Calculated properties

Calculations on C$_{4}$H$_{9}$N$_{9}$O$_{5}$ (P-1) with r2SCAN+rVV10 yield an elastic tensor component C$_{45}$ of 7.8 GPa, an elastic tensor component C$_{46}$ of 0.7 GPa and an elastic tensor component C$_{56}$ of -0.3 GPa.
Calculations on (NF4)(BF4) (Pbcm) with r2SCAN+rVV10 yield an elastic tensor component C$_{44}$ of 19.8 GPa, an elastic tensor component C$_{55}$ of 9.1 GPa and an elastic tensor component C$_{66}$ of 14.5 GPa.